Computed values

Task: estimate the one-shot HSE06 on r²SCAN+rVV10 orbitals and geometries result for a vacuum-separated ZrO₂ (010) slab containing 5 cation planes and constructed from the non-centrosymmetric orthorhombic structure (space group Pca2_1) (polar along c, both faces bare) (remark: not checked against measurements; it may have no barrier to the lower form; only metastable).
Answer: surface energy σ (mean of both faces) 1.8 J/m2 and energy with respect to the bulk monoclinic (P21/c) phase 671.0 meV per cation

Task: estimate the LDA on r²SCAN+rVV10 geometries result for an unsupported (1̄01) nanosheet comprising 8 cationic layers of m-HfO₂ (P21/c) (each face losing 1 O per 35 Å² and gaining 2 Cl for every O lost) (remark: not checked against measurements).
Answer: surface energy σ (mean of both faces, relative to the crystal and free HCl and H2O at 0 K) 0.7 J/m2, excess energy over the bulk monoclinic (P21/c) polymorph and free HCl and H₂O molecules at 0 K 180.9 meV per cation, reaction energy relative to the bare film per O replaced by 2 Cl, consuming HCl and releasing H₂O (negative if favorable) -2.262 eV and abs. face-to-face vacuum-level offset 0.00 eV